First-principles data

Mg2La8Ag4ZnCu (P2/m, monoclinic) was studied in PET-OMAD-S (machine-learned potential), where its Debye temperature from elastic constants equals 124.3 K.
Cu5Pd3Sn3 (Cm, monoclinic) was studied in PET-OMat-S (machine-learned potential), where its Debye temperature from elastic constants equals 219.5 K.